Within hybrid DFT (HSE06), CdIn$_{2}$SnAs$_{4}$ [I$\bar{4}$2m] is found to have a mean atomic volume of 28 Å^3/atom.